## NaICl2 [R-3m]
SCAN+rVV10 results
calculated largest gap near EF: 1.465 eV
calculated energy gap between occupied and unoccupied states: 1.465 eV

## Rb2LiCoCl6 [P-3m1], neutral H interstitial, 30-atom cell
B1WC results
remark: doubtful
calculated largest gap near EF: 0.990 eV
calculated energy gap between occupied and unoccupied states: 0.990 eV

## monoclinic arsenic(III) telluride, Y incorporated on the Te sublattice (YTe) (site 3 of 3), 1-in-18 replacement
HSE06+D3(BJ) results
calculated largest gap near EF: 0.770 eV
calculated energy gap between occupied and unoccupied states: 0.000 eV
lab value: undoped As2Te3 (C2/m): band gap = 1.0 eV (298 K)

## ordered Sn0.2Ge0.6Si0.2 [Cm], Ga incorporated on the Ge sublattice (GaGe) (site 4 of 6), 1-in-18 replacement
HSE results
calculated largest gap near EF: 0.568 eV
calculated energy gap between occupied and unoccupied states: 0.000 eV

## SnGeSSe3 [P21/m]
HSE06+D3(BJ) results
calculated largest gap near EF: 0.766 eV
calculated energy gap between occupied and unoccupied states: 0.766 eV

## selenium [P3121], Be at a substitutional site (BeSe), 5.56% Be substitution
rev-vdW-DF2 results
calculated largest gap near EF: 0.362 eV
calculated energy gap between occupied and unoccupied states: 0.362 eV
lab value: undoped Se (P3121): band gap = 1.8 eV (298 K)

## CaMn2NAs [Cmcm], neutral As vacancy, 30-atom cell
HSE results
calculated largest gap near EF: 0.360 eV
calculated energy gap between occupied and unoccupied states: 0.360 eV
net spin magnetic moment per cell: 1 μB
highest spin magnetic moment among all atomic sites: 3.731 μB

## Al2GaIn3P6 [Pm]
HSE results
calculated largest gap near EF: 2.207 eV
calculated energy gap between occupied and unoccupied states: 2.207 eV

## CaGe2O5 [Pbam], Au substituting for Ge (6-fold site), 1 in 8
GW (G0W0@r2SCAN) results
calculated largest gap near EF: 2.044 eV
calculated energy gap between occupied and unoccupied states: 2.044 eV

## SnZrS3Se [P3m1], Pb incorporated on the Sn sublattice (PbSn) (site 1 of 2), 1-in-6 replacement
mTASK results
calculated largest gap near EF: 0.746 eV
calculated energy gap between occupied and unoccupied states: 0.746 eV

## Ba3SrTa2O9 [P-3m1], Al substituting for Ta, 1 in 4
HISS results
remark: doubtful
calculated largest gap near EF: 2.636 eV

## AlGa2InSb4 [I-42m]
HSE results
calculated largest gap near EF: 0.825 eV
calculated energy gap between occupied and unoccupied states: 0.825 eV

## NaFeAlH6 [P312]
GGA-PBEsol results
calculated largest gap near EF: 1.292 eV
calculated energy gap between occupied and unoccupied states: 1.292 eV

## beta-selenium(IV) oxide, As incorporated on the Se sublattice (AsSe) (site 1 of 2), 1-in-8 replacement
B3PW91 results
calculated largest gap near EF: 2.741 eV
calculated energy gap between occupied and unoccupied states: 1.944 eV
net spin magnetic moment per cell: 1 μB
highest spin magnetic moment among all atomic sites: 0.254 μB

## Al2BP2As [P3m1]
M08-SO results
calculated largest gap near EF: 3.583 eV
calculated energy gap between occupied and unoccupied states: 3.583 eV

## nickel pyrovanadate [C2/m]
r²SCAN results
remark: doubtful: two programs disagree under PBEsol
calculated largest gap near EF: 1.479 eV
calculated energy gap between occupied and unoccupied states: 1.479 eV

## Pb2Mg2Se3Te [P1], neutral Mg vacancy defect (VMg) (next to 5 Se and 1 Te), 32-atom supercell
rev-vdW-DF2 results
calculated largest gap near EF: 1.122 eV
calculated energy gap between occupied and unoccupied states: 0.000 eV

## Al3GaSc4N8 [Cm], C incorporated on the N sublattice (CN) (site 6 of 8), 1-in-24 replacement
GGA-PBEsol results
remark: doubtful
calculated largest gap near EF: 1.373 eV

## potassium hexafluoropalladate(IV) [P-3m1], Cu incorporated on the Pd sublattice (CuPd), 1-in-6 replacement
HSE results
remark: doubtful
calculated largest gap near EF: 1.934 eV

## silicon [P2221], neutral lattice vacancy (VSi) (site 5 of 7), 72-atom supercell
HSE results
calculated largest gap near EF: 0.979 eV
calculated energy gap between occupied and unoccupied states: 0.979 eV
lab value: undoped Si (phase not stated): band gap = 1.12 eV (near room temperature)

## tricalcium uranate [R-3], Cd incorporated on the Ca sublattice (CdCa), 1-in-12 replacement
HISS results
calculated largest gap near EF: 5.113 eV
calculated energy gap between occupied and unoccupied states: 5.113 eV

## ScSb3S6 [P21/m], Cl incorporated on the S sublattice (ClS) (site 4 of 6), 1-in-24 replacement
r2SCAN-L results
calculated largest gap near EF: 0.821 eV
calculated energy gap between occupied and unoccupied states: 0.000 eV

## Ba4Nb2O9 [P63/m], Sn substituting for Nb, 1 in 4
HSE results
calculated largest gap near EF: 4.797 eV
calculated energy gap between occupied and unoccupied states: 0.199 eV
net spin magnetic moment per cell: 1 μB
highest spin magnetic moment among all atomic sites: 0.220 μB

## ZrPbK2Se4 [P2/m], As incorporated on the Se sublattice (AsSe) (6-fold site), 1-in-16 replacement
GGA-PBEsol results
calculated largest gap near EF: 0.355 eV
calculated energy gap between occupied and unoccupied states: 0.000 eV

## AlGa5N3Sb3 [Cm]
HSE12 results
remark: doubtful: the k-mesh, or the interpolation on it, may be too coarse
calculated largest gap near EF: 0.954 eV
calculated energy gap between occupied and unoccupied states: 0.954 eV

## BiSc2LiO6 [R3], Sb incorporated on the Bi sublattice (SbBi), 14.3% Sb substitution
GW (G0W0@r2SCAN) results
calculated largest gap near EF: 4.153 eV
calculated energy gap between occupied and unoccupied states: 4.153 eV

## beryllia [P42/mnm]
LDA results
calculated largest gap near EF: 7.185 eV
calculated energy gap between occupied and unoccupied states: 7.185 eV
lab value: BeO (P63mc): band gap = 10.6 eV

## Ca5H5BrCl9 [P1], two solute atoms near each other
HISS+SOC results
calculated largest gap near EF: 7.553 eV
calculated energy gap between occupied and unoccupied states: 7.553 eV

## ordered Sn0.5Si0.5O2 [Cmmm], neutral F interstitial (F_i), 24-atom supercell
DD-r2SCANH results
calculated largest gap near EF: 4.954 eV
calculated energy gap between occupied and unoccupied states: 4.954 eV
net spin magnetic moment per cell: 1 μB
highest spin magnetic moment among all atomic sites: 0.733 μB

## ZnSr2O3 [Immm], neutral Zn vacancy defect (VZn), 30-atom supercell
GW (G0W0@HSE06) results
remark: doubtful
calculated largest gap near EF: 1.923 eV
calculated energy gap between occupied and unoccupied states: 1.923 eV

## SnTiS4 [P3m1]
rev-vdW-DF2 results
calculated largest gap near EF: 0.368 eV
calculated energy gap between occupied and unoccupied states: 0.368 eV

## LiNbO3-type ZnSnO3 [R3c]
LDA results
calculated largest gap near EF: 1.341 eV
calculated energy gap between occupied and unoccupied states: 1.341 eV
lab value: band gap = 3.4 eV